- In₆Sb₂Se₃S [Amm2]: TM (remark: doubtful: it includes the strain energy of another functional's geometry) formation energy from the elements -0.33 eV atom⁻¹
- MgAs2 [I4122]: PET-OMAD-S (machine-learned potential) formation energy from the elements -0.31 eV atom⁻¹
- GaCuAgIr [F4̄3m]: AM05 density of states N(E) averaged over approximately E_F ± 0.2 eV 0.372 states/eV per atom, mean Fermi speed 7.309 10⁵ m/s
- ZnCaFr₂I₆ [P3̄m1]: DFT (PBEsol) formation energy from the elements -1.43 eV atom⁻¹